Simulation summary

Calculations on a (110)-oriented surface of cubic Fe2CoIr in Fm-3m, #225 (slab: large) with BEEF-vdW, on RPBE's structures yield a N adsorption energy (BEEF-vdW) of -0.13 eV, an O adsorption energy (BEEF-vdW) of -0.56 eV and a nitrogen adsorption energy minus oxygen adsorption energy with the BEEF-vdW functional of 0.44 eV.

Calculations on a (0001)-oriented surface of hexagonal Dy3Co11B4 in P6/mmm, #191 with BEEF-vdW, on RPBE's structures yield a N adsorption energy (BEEF-vdW) of -1.11 eV.

With BEEF-vdW, on RPBE's structures, we obtain for a (110)-oriented surface of cubic Fe2RuRh in Fm-3m, #225 (slab: large) a N adsorption energy (BEEF-vdW) of -0.76 eV, an O adsorption energy (BEEF-vdW) of -0.65 eV and a nitrogen adsorption energy minus oxygen adsorption energy with the BEEF-vdW functional of -0.11 eV.